Simulation summary

Sc3PtCu2 (space group P-3m1) was studied in PBEsol, where its bulk modulus B equals 115 GPa.
In1 Sn3 (space group I4/mmm) was studied in r2SCAN, where its bulk modulus B equals 48 GPa.
Within r2SCAN+rVV10, Cu2 Se1 Si1 Te2 (space group Cc) is found to have a bulk modulus B of 65 GPa.
Within r2SCAN, Ga4GeO7 (space group Pmn21) is found to have a bulk modulus B of 48 GPa.